We ran r2SCAN+rVV10 on K3AsS4 (Pnma) and found that its bulk modulus is 21 GPa.
We ran DFT-r2SCAN on the Mn-Fe-Ir compound MnFeIr6 (P4/mmm) and found that its bulk modulus is 295 GPa.
We ran DFT-r2SCAN on silver hafnium sulfide (Ag2HfS3) (Cmce) and found that its bulk modulus is 77 GPa.
We ran DFT-r2SCAN on YO (R-3m) and found that its bulk modulus is 113 GPa.